crystal  symmetry  system  method  remark  result
NiPdSi2  Pmn21  -  DFT-PBE  -  mean atomic volume 13.7 Å³/atom
ordered GeZr0.5Ti0.5O3  I4mm  at 15 GPa  DFT-PBEsol  doubtful  minimum distance from Ti to its nearest neighbors 1.746 Å; longest Ti–neighbour distance in the first coordination sphere 1.746 Å
TiTaPb2O6  Fm-3m  -  MACE-MPA-0 (machine-learned potential)  -  bulk modulus B 157 GPa
NbZrO4  R-3m  -0.75% uniaxial strain along [11-20]  DFT-PBEsol  -  cell length c 17.31 Å; D_calc 6.569 g cm⁻³; average distance from each atom to its closest neighbor 2.145 Å; minimum distance from Nb to its nearest neighbors 2.132 Å; longest Nb–neighbour distance in the first coordination sphere 2.157 Å; mean lateral strain ε_lat 0.312 %
B1 scandium nitride  -  -  DFT-PBE  -  DOS within ~0.2 eV of EF 0.022 states/eV per atom; shear modulus (VRH average) 155.8 GPa; E_VRH 370.9 GPa; second-order elastic constant C11 389.4 GPa; second-order elastic constant C12 105.0 GPa; second-order elastic constant C44 165.5 GPa
CdCaLi4Ge2  R-3m  +2% biaxial strain in the (0001) plane  DFT-PBE  -  cell length a 4.724 Å; cell length c 23.04 Å; D_calc 3.642 g cm⁻³; average distance from each atom to its closest neighbor 2.767 Å; minimum distance from Li to its nearest neighbors 2.647 Å; longest Li–neighbour distance in the first coordination sphere 3.311 Å
Al2Ti4CP  P-3m1  -  DFT-PBE  -  density of states at the Fermi level 0.572 states/eV per atom
LiWO3  R-3c  -  DFT-PBE  -  bulk modulus B 142 GPa
MnLiF4  I41/amd  -  DFT-PBE  not the ground state  highest spin magnetic moment among all atomic sites 3.185 μB
VTaSc2O8  I-4  -  DFT-PBEsol  -  heat of formation -3.07 eV atom⁻¹
HfZr2TiO8  I-42m  -1.6% uniaxial strain along [001]  PET-MAD-S 1.6 (machine-learned potential)  -  mean atomic volume 10.9 Å³/atom
ordered In0.5Ga0.5Te0.5Se0.5  P2/m  at 3 GPa  DFT-r2SCAN  -  DOS within ~0.4 eV of EF 0.346 states/eV per atom